{"compound": "Ba4SrSn5O15", "space_group": "No. 123", "method": "DD-r²SCANH with spin-orbit coupling", "calculated band gap [eV]": 3.65}
{"compound": "BiCu3S3", "space_group": "No. 19", "method": "HSE06", "calculated band gap [eV]": 1.71, "measured": "optical gap 1.4 eV (direct forbidden Tauc fit, optical absorption)"}